First-principles data

Q: What does DFT-r2SCAN give for the (013) Ti3W13 surface (Amm2, No. 38)?
A: The surface energy per unit area is 3.58 J m-2.